First-principles data

YTh3N (Pm-3m) was studied in r2SCAN, where its theoretical electronic band gap equals 0.00 eV.